{"formula": "PbCd3Se3Te", "sg": "Pmm2", "case": "I substituting for Te, 1 in 4", "xc": "r2SCAN+SOC", "remark": "doubtful: it includes the strain energy of another functional's geometry", "energy of substitution [eV]": 0.80}
{"formula": "AgCu7", "sg": "Fmmm", "case": "Au substituting for Ag, 1 in 4", "xc": "DFT (LDA)", "remark": "doubtful: it includes the strain energy of another functional's geometry", "energy of substitution [eV]": -0.42}
{"formula": "Ti2Ni3CuAl2", "sg": "P3m1, trigonal", "case": "substitutional Pd impurity at the Ni site (Pd_Ni) (next to 3 Al, 1 Cu, 3 Ni and 4 Ti), 1 in 12", "xc": "hybrid DFT (HSE06)", "energy of substitution [eV]": -0.27}
{"formula": "Ga5Al2As4Sb3", "sg": "Cm, monoclinic", "case": "substitutional Te impurity at the As site (Te_As) (site 4 of 4), 1 in 12", "xc": "SCAN+rVV10", "remark": "doubtful: it includes the strain energy of another functional's geometry", "energy of substitution [eV]": 0.81}
{"formula": "Ti2CrIr", "sg": "P4/mmm, tetragonal", "case": "substitutional Pt impurity at the Ir site (Pt_Ir), 1 in 8", "xc": "DFT-PBEsol", "energy of substitution [eV]": 0.21}
{"formula": "LaInF6", "sg": "Fm-3m, cubic", "case": "substitutional O impurity at the F site (O_F), 1 in 24", "xc": "WC", "remark": "doubtful: it includes the strain energy of another functional's geometry", "energy of substitution [eV]": 4.09}
{"formula": "K2LiAlH6", "sg": "Fm-3m", "case": "Na substituting for K, 1 in 8", "xc": "PET-MAD-S 1.6 (machine-learned potential)", "energy of substitution [eV]": 0.40}
{"formula": "InSnTe", "case": "substitutional Sb impurity at the Sn site (Sb_Sn) in a sheet, 1 in 8", "xc": "DFT (r2SCAN)", "energy of substitution [eV]": 0.54}
{"formula": "RhCu2In", "sg": "P4/mmm, tetragonal", "case": "substitutional Hg impurity at the In site (Hg_In), 1 in 8", "xc": "DFT (LDA)", "remark": "doubtful: it includes the strain energy of another functional's geometry", "energy of substitution [eV]": 0.19}
{"formula": "Ca2Rh4Sn3Sb", "sg": "C222, orthorhombic", "case": "substitutional Ga impurity at the Sn site (Ga_Sn) (4-fold site), 1 in 9", "xc": "hybrid DFT (HSE06)", "energy of substitution [eV]": -0.31}
{"formula": "Cu2GeSSe2", "sg": "Cm, monoclinic", "case": "substitutional Ga impurity at the Ge site (Ga_Ge), 1 in 5", "xc": "DFT (r2SCAN)", "energy of substitution [eV]": -1.24}
{"formula": "Pd2B", "sg": "Pnnm, orthorhombic", "case": "substitutional Au impurity at the Pd site (Au_Pd), 1 in 16", "xc": "r2SCAN+SOC", "remark": "doubtful: it includes the strain energy of another functional's geometry", "energy of substitution [eV]": 0.98}
{"formula": "NbW3S6Se2", "sg": "Imm2, orthorhombic", "case": "substitutional Mo impurity at the W site (Mo_W) (next to 6 S), 1 in 6", "xc": "TPSS", "remark": "doubtful: it includes the strain energy of another functional's geometry", "energy of substitution [eV]": -0.20}
{"formula": "Cu3In", "sg": "P63/mmc", "case": "Mg substituting for In, 1 in 6", "xc": "MACE-MPA-0 (machine-learned potential)", "energy of substitution [eV]": -0.33}
{"formula": "Ca3ScCoO6", "sg": "R-3c", "case": "Ir substituting for Co, 1 in 4", "xc": "DFT (r2SCAN)", "energy of substitution [eV]": 1.89}
{"formula": "Rh4ZnGe2", "sg": "P4/mmm", "case": "Cd substituting for Zn, 1 in 4", "xc": "hybrid DFT (HSE06)", "energy of substitution [eV]": 1.64}
{"formula": "TiMn3Ir2Al2", "sg": "P-4m2, tetragonal", "case": "substitutional vanadium impurity at the Ti site, 1 in 4", "xc": "MACE-MPA-0 (machine-learned potential)", "energy of substitution [eV]": 0.60}
{"formula": "CaTi2O4", "sg": "Cmcm, orthorhombic", "case": "substitutional Cr impurity at the Ca site (Cr_Ca), 1 in 6", "xc": "DFT (r2SCAN)", "remark": "doubtful: the cells may be in different spin or electronic states, so their differences needn't come from the stated change", "energy of substitution [eV]": 3.50}
{"formula": "Sr3GeO", "sg": "Pnma, orthorhombic", "case": "substitutional S impurity at the O site (S_O), 1 in 8", "xc": "r2SCAN+D3(BJ)-ATM", "energy of substitution [eV]": 2.28}
{"formula": "Rb2Cd2OSe2", "sg": "C2/m, monoclinic", "case": "substitutional P impurity at the Se site (P_Se), 1 in 8", "xc": "DFT (r2SCAN)", "energy of substitution [eV]": 2.61}
{"formula": "Ti3InS6", "sg": "R-3, rhombohedral", "case": "substitutional Al impurity at the In site (Al_In), 1 in 4", "xc": "DFT (r2SCAN)", "remark": "doubtful", "energy of substitution [eV]": 0.47}
{"formula": "PuPt2", "sg": "Fd-3m", "case": "Co substituting for Pt, 1 in 16", "xc": "DFT-PBEsol", "remark": "doubtful", "energy of substitution [eV]": 0.88}
{"formula": "InAl5Sb6", "sg": "P3m1", "case": "Pb substituting for In, 1 in 4", "xc": "DFT-PBEsol", "energy of substitution [eV]": 1.09}
{"formula": "Hg2Zn2S3Te", "sg": "Pm", "case": "Br substituting for S (site 3 of 6), 1 in 12", "xc": "hybrid DFT (HSE06)", "energy of substitution [eV]": 0.59}